Computed values

Formula & Symmetry & Theory & Remark & Energy of mixing ΔE_mix (reference states: Ga₃AsP₂ and In₃AsP₂, both in space group Cc) [meV/atom] \\
\hline
In₂GaAsP₂ & Cc, no. 9 & r2SCAN0 & doubtful: it includes the strain energy of another functional's geometry & 13.01 \\